According to DFT-HSE06, aluminum-site chromium (Cr_Al) in 2H-aluminum nitride (charge +1, spin 1, about C3v symmetry, nucleus: N with 1 Cr at 1.89 Å and 3 Al at 1.93 Å, 1.89 Å from the atom with the most spin) has a site-projected net spin of p character (PAW sphere) of -0.017 electrons.
According to DFT-HSE06, hafnium-site zirconium complexed with a copper interstitial (Zr_Hf–Cu_i) in monoclinic hafnium oxide (charge 0, spin 1/2, about C1 symmetry, nucleus: O with 3 Hf at 2.12 to 2.22 Å and 1 Zr at 2.32 Å, 2.32 Å from the atom with the most spin) (remark: this charge is never the stable one) has a site-projected net spin of p character (PAW sphere) of 0.027 electrons.